With HSE06 with spin–orbit coupling, we obtain for the Al0.875Ga0.125As0.75Sb0.25/Al0.625Ga0.375P0.5Sb0.5 interface, strained to InP (001) (remark: the electron barrier from the first layer into the second and hole barrier from the first layer into the second missed their lab checks) a ΔEc (second layer relative to the first layer) of 0.047 eV.
Calculations on Ba8In8O19 (Cm, No. 8) with r2SCAN with spin–orbit coupling (remark: The holes are so heavy that they may hop rather than move in bands, which the calculation assumes) yield an intrinsic charge-carrier density (ni, 900 K) of 2e+15 cm^-3.
With r2SCAN, we obtain for Cd4Al6O12S (I-43m, No. 217) (at 300 K) a thermal-conductivity-weighted median phonon group velocity of 2.5 km s⁻¹.
Calculations on C20H22AuF6N2O6Sb (P-1, No. 2) with r2SCAN+rVV10 yield an EFG tensor eigenvalue Vzz for Au of -62.2 ×10²¹ V/m² and a (Vxx − Vyy)/Vzz at the Au site of 0.20.
Calculations on MnNi4 (I4/m, No. 87) with r2SCAN with spin–orbit coupling yield a local orbital moment on Mn for spin quantisation along the c axis of 0.017 Bohr magnetons and an orbital magnetic moment of manganese with spins along the a axis of 0.016 Bohr magnetons.
Calculations on Ba2SrIr (Cmcm, No. 63) with r2SCAN+rVV10 yield an EFG tensor eigenvalue Vzz for Ba of 4.08 ×10²¹ V/m², a (Vxx − Vyy)/Vzz at the Ba site of 0.95, a Ba quadrupolar coupling constant CQ (absolute value) of 23.3 MHz, a highest Ba NQR frequency of 13.3 MHz, an EFG tensor eigenvalue Vzz for Sr of 5.86 ×10²¹ V/m² and a (Vxx − Vyy)/Vzz at the Sr site of 0.36.
Calculations on indium triphosphide/gallium nitride (000-1) with r2SCAN with HSE06 band edges (remark: this method failed its lab check) yield an Ec − EF at the interface of 1.04 eV and an EF − Ev at the interface of 2.12 eV.
With r2SCAN with spin–orbit coupling, we obtain for Y3CuSiS7 (P63, No. 173) a ratio of electrical conductivity to relaxation time at 900 K without doping of 2.3e-05 ×10¹⁸ per Ω m s.
With r2SCAN, we obtain for Zr3IrPdAuZn3 (P-6, No. 174) an EFG tensor eigenvalue Vzz for Au of 19.0 ×10²¹ V/m², a (Vxx − Vyy)/Vzz at the Au site of 0.00, an Au quadrupolar coupling constant CQ (absolute value) of 252 MHz and a highest Au NQR frequency of 126 MHz.
With r2SCAN+rVV10, we obtain for the 189Os Mössbauer spectrum of KOsH2Br8 (P-1, No. 2) a quadrupole coupling eQV_zz at the Os site of 3.96 mm/s, an EFG tensor eigenvalue Vzz for Os of 5.56 ×10²¹ V/m² and a (Vxx − Vyy)/Vzz at the Os site of 0.33.
With r2SCAN+rVV10, we obtain for BSeF (R3m, No. 160) a one-dimensional r.m.s. amplitude of vibration of boron atoms at 298 K of 0.113 Å, a one-dimensional r.m.s. amplitude of vibration of selenium atoms at 298 K of 0.110 Å and a one-dimensional r.m.s. amplitude of vibration of fluorine atoms at 298 K of 0.156 Å.
With r2SCAN, we obtain for Mg3AgAu (C2/m, No. 12) an EFG tensor eigenvalue Vzz for Au of 2.13 ×10²¹ V/m², a (Vxx − Vyy)/Vzz at the Au site of 0.41, an Au quadrupolar coupling constant CQ (absolute value) of 28.2 MHz and a highest Au NQR frequency of 14.5 MHz.
Calculations on the 197Au Mössbauer spectrum of LaRhAuGa2 (P4/nmm, No. 129) with r2SCAN yield a quadrupole splitting (QS) at the Au site of -0.10 mm/s.
With r2SCAN+rVV10 with HSE06 band edges, we obtain for the ferroelectric orthorhombic hafnium oxide (100)/calcium sulfate (010) interface a ΔEv (film relative to the substrate) of 0.41 eV and a ΔEc (film relative to the substrate) of -1.77 eV.
Calculations on Si/Si0.875Sn0.125 on Si(001) with HSE06 with spin–orbit coupling (remark: the electron barrier from the first layer into the second missed its lab check) yield a ΔEc (second layer relative to the first layer) of -0.058 eV and a ΔEv (first layer relative to the second layer) of -0.424 eV.
With r2SCAN, we obtain for LiNi3Cl8 (C2/m, No. 12) a molecular-field ordering temperature of 93 K and a Weiss temperature θW of 70 K.
Calculations on TlMnScF6 (P312) with r2SCAN with spin–orbit coupling yield a MAE per unit volume of -0.0017 MJ/m³ and a MAE of -0.0016 meV per magnetic atom.
Calculations on holes in WMo2Se6 (P3m1, No. 156) with r2SCAN with spin–orbit coupling (remark: The undoped crystal's own electrons and holes change the coefficient by 10 μV/K or more up to 10¹⁸ per cm³ at 900 K, and the second set's often at heavier doping and lower temperature too. Those values hang on the gap, and on giving electrons and holes the same relaxation time. r2SCAN usually makes a gap too narrow. HSE06 gives these bands a gap of 1.30 eV) yield a peak thermoelectric power factor per relaxation time at 300 K of 4.9 ×10¹⁰ W/(m K² s), a peak thermoelectric power factor per relaxation time at 600 K of 12 ×10¹⁰ W/(m K² s) and a peak thermoelectric power factor per relaxation time at 900 K of 25 ×10¹⁰ W/(m K² s).
Calculations on ThCo2P2 (P4/nmm) with r2SCAN with spin–orbit coupling yield a MAE per unit volume of -0.51 MJ/m³ and a MAE of -0.23 meV per magnetic atom.
Calculations on PuRhPdAu (Pmmm) with r2SCAN yield a (Vxx − Vyy)/Vzz at the Rh site of 0.04 and a (Vxx − Vyy)/Vzz at the Pd site of 0.11.
Calculations on Co21Sn2B6 (Fm-3m, No. 225) with r2SCAN yield a one-dimensional r.m.s. amplitude of vibration of cobalt atoms at 298 K of 0.070 Å, a one-dimensional r.m.s. amplitude of vibration of tin atoms at 298 K of 0.075 Å and a one-dimensional r.m.s. amplitude of vibration of boron atoms at 298 K of 0.081 Å.
Calculations on MgCN2 (R-3m, No. 166) (at 300 K) with r2SCAN yield a percent 4-phonon contribution to τ⁻¹ of heat-carrying phonons of 15 and a percentage contribution of tunneling to thermal conductivity of 1.
With r2SCAN, we obtain for the 193Ir Mössbauer spectrum of IrPtP (P21/c) a quadrupole splitting (QS) at the Ir site of 1.61 mm/s, an EFG tensor eigenvalue Vzz for Ir of 9.23 ×10²¹ V/m² and a (Vxx − Vyy)/Vzz at the Ir site of 0.91.
Calculations on NaZnPO4 (P21/c, No. 14) (at 300 K) with r2SCAN yield a lattice thermal conductivity along the a axis of 2.1 W m-1 K-1, a κL,b of 2.2 W m-1 K-1 and a κ_lat (c axis) of 2.5 W m-1 K-1.